Task: estimate the TM result for Pd9Al2Sn (#164) (remark: doubtful: the cell and its end members may not have kept one structure).
Answer: excess enthalpy over a mechanical mixture of Pm-3m Pd3Sn and Pm-3m Pd3Al 12.25 meV atom⁻¹